Simulation summary

[HSE06 on r2SCAN+rVV10 geometries] Pca2₁ ZrO2 with 3.12% Ca on cation sites, compensated by vacancies on 1.56% of O sites, (001) film at -3% biaxial strain, one quasi-random Zr31CaO63 cell, lowest unconstrained path found for polarization reversal in 32 formula units (remark: not checked against measurements; the path passes a structure below both polar states): ferroelectric switching energy barrier = 23.6 meV per formula unit
[PBEsol] Pca2₁ HfO2 with 6.25% Fe on cation sites, compensated by vacancies on 1.56% of O sites, stress-free, one quasi-random Hf30Fe2O63 cell, uniform polarization reversal with the polar and spacer layers swapping roles (remark: not checked against measurements; another path to the same state is lower): ferroelectric switching energy barrier = 81.7 meV per formula unit